{"compound": "hexagonal Zn2Sr2Sb2O", "space_group": "P6_3/mmc", "system": "neutral Li interstitial defect (Li_{i}), 42-atom cell, from the pure elements", "method": "HSE06", "remark": "doubtful: it includes the strain energy of another functional's geometry", "E_form [eV]": 0.2}
{"compound": "monoclinic Al3InP2As2", "space_group": "Cm", "method": "HSE03", "calculated bandgap [eV]": 2.0}
{"compound": "PdCoGe", "space_group": "P-62m", "system": "neutral Ge vacancy (next to 3 Co, 2 Ge and 6 Pd), 27-atom cell", "method": "r2SCAN", "remark": "not the ground state", "density of states N(E) averaged over approximately E_F ± 0.4 eV [states/eV per atom]": 0.452, "spin polarization P close to the Fermi level [%]": -47.81, "maximum site-projected spin moment [Bohr magnetons]": 1.877}
{"compound": "B2 NiAl", "space_group": "Pm-3m", "system": "V substituting for Ni, 1 in 16", "method": "r2SCAN", "density of states N(E) averaged over approximately E_F ± 0.4 eV [states/eV per atom]": 0.534}
{"compound": "CaPtPdGa2", "space_group": "P4/nmm", "method": "r2SCAN+D3(BJ)", "density of states N(E) averaged over approximately E_F ± 0.4 eV [states/eV per atom]": 0.441}
{"compound": "SrPtZn", "space_group": "P-62m", "system": "(10-10) surface, 6.3 Å film", "method": "r2SCAN+SOC", "WF [eV]": 2.5}
{"compound": "tetragonal HgAg2SiS4", "space_group": "I-42m", "system": "Sb substituting for Hg (SbHg), 1 in 4", "method": "r2SCAN", "remark": "doubtful: the moment doesn't fit the electron count, so bands are partly filled on this k-mesh", "total spin moment per cell [Bohr magnetons]": 0.521, "maximum site-projected spin moment [Bohr magnetons]": 0.192}
{"compound": "monoclinic Cd4Mg2S4TeSe", "space_group": "Cm", "method": "HSE06", "mean nearest-neighbour (NN) distance of tellurium for a coordination number of 4 [Å]": 2.749, "mean nearest-neighbour (NN) distance of selenium for a coordination number of 4 [Å]": 2.619}
{"compound": "(010)-oriented monoclinic Au9Ti surface", "space_group": "C2/m", "system": "8.0 Å film", "method": "HSEsol", "density of states N(E) averaged over approximately E_F ± 0.2 eV [states/eV per atom]": 0.432}
{"compound": "Y2Cu2O5", "space_group": "C2/m", "system": "(100) surface, 11.5 Å film", "method": "LDA", "WF [eV]": 5.4}
{"compound": "trigonal Pt2YSrP2", "space_group": "P-3m1", "method": "PET-OMAD-S (machine-learned potential)", "Voigt–Reuss–Hill shear modulus [GPa]": 42.72, "Hill-averaged Young's modulus [GPa]": 112.4, "stiffness matrix element C11 [GPa]": 197.0, "stiffness matrix element C12 [GPa]": 109.5, "stiffness matrix element C13 [GPa]": 63.45, "stiffness matrix element C33 [GPa]": 109.5}
{"compound": "rhombohedral Al4Pd2RhLa", "space_group": "R-3m", "system": "neutral La monovacancy (VLa), 32-atom cell", "method": "r2SCAN", "mean outward displacement of first-shell atoms from the defect site [Å]": -0.127, "maximum host-atom displacement [Å]": 0.135}
{"compound": "Ti3Al2", "space_group": "R-3m", "system": "Zr substituting for Ti (next to 7 Al and 7 Ti), 1 in 21", "method": "r2SCAN", "energy of substitution [eV]": 0.2}
{"compound": "tetragonal Ir2Ti2Mg", "space_group": "P4/mbm", "method": "MACE-MPA-0 (machine-learned potential)", "remark": "without LO-TO splitting", "maximum zone-center phonon frequency (no LO-TO splitting) [cm-1]": 275}
{"compound": "monoclinic Sn2Ti2ZrSe10", "space_group": "C2/m", "system": "ultrathin sheet, 1 layer", "method": "HSE06+D3(BJ)", "VBM depth below vacuum [eV]": 6.1}
{"compound": "tetragonal LiNaCs2Te2", "space_group": "P-4m2", "system": "I substituting for Te (ITe), 1 in 8", "method": "HSE06", "calculated largest energy gap near the Fermi level [eV]": 2.771, "calculated HOMO-LUMO energy gap ΔE_HL [eV]": 0.000}
{"compound": "(110)-oriented orthorhombic tungsten diarsenide surface", "space_group": "Cmc2_1", "system": "12.6 Å film", "method": "r2SCAN", "calculated bandgap [eV]": 0.0}
{"compound": "UAsS", "space_group": "P4/nmm", "system": "(100) surface, 9.5 Å film", "method": "SevenNet-0 (machine-learned potential)", "surface energy per unit area [J m-2]": 0.9}
{"compound": "TaNb6", "space_group": "I4/mmm", "method": "SevenNet-0 (machine-learned potential)", "stiffness matrix element C44 [GPa]": 0.43, "Poisson's ratio (Hill)": 0.483, "polycrystalline longitudinal elastic wave velocity v_l [km/s]": 4.413, "S-wave velocity of the polycrystalline material [km/s]": 0.791, "θ_D from the mean sound velocity [K]": 102.2}
{"compound": "wurtz-stannite CdCu2SiS4", "system": "Se substituting for S (SeS) (site 1 of 3), 1 in 16", "method": "r2SCAN+D3(BJ)", "energy of substitution [eV]": 0.5}
{"compound": "tetragonal AlFeGe", "space_group": "I4mm", "system": "Sn substituting for Ge (SnGe), 1 in 9", "method": "LDA", "density of states N(E) averaged over approximately E_F ± 0.4 eV [states/eV per atom]": 0.383, "spin polarization P close to the Fermi level [%]": 5.16, "total spin moment per cell [Bohr magnetons]": 8.819, "maximum site-projected spin moment [Bohr magnetons]": 1.111}
{"compound": "tetragonal LaCaSe2", "space_group": "P4/mmm", "method": "r2SCAN", "length of lattice vector a [Å]": 4.263, "lattice constant c [Å]": 6.051}
{"compound": "(100)-oriented tetragonal NiSr2O3Cl surface", "space_group": "P4/nmm", "system": "5.7 Å film", "method": "r2SCAN", "surface energy per unit area [J m-2]": 1.0}
{"compound": "Mn4GaGe3", "space_group": "R3", "system": "neutral Mn vacancy (next to 2 Ga, 5 Ge and 6 Mn), 32-atom cell", "method": "PBEsol", "mean outward displacement of first-shell atoms from the defect site [Å]": -0.022, "maximum host-atom displacement [Å]": 0.174}